Computed values

## chalcopyrite magnesium silicon arsenide in I-42d
ensemble Monte Carlo (on r2SCAN's valleys corrected by HSE06) results
applied field needed to bring electrons to 90% of their highest drift velocity: 31 kV/cm
MC-simulated electron mobility μn along the applied field: 560 cm²/(V s)
ensemble-averaged electron energy at a field strength of 100 kV/cm: 0.349 eV
electron ⟨v⟩ over the first 50 nm travelled at F = 100 kV/cm: 1.65 10⁷ cm/s
electron drift velocity vd at E = 100 kV/cm: 0.92 10⁷ cm/s